crystal	symmetry	method	mean density of states in a window of roughly ±0.2 eV centred on EF [states/eV per atom]
RuPt3GeSi3	Pm	revPBE	0.218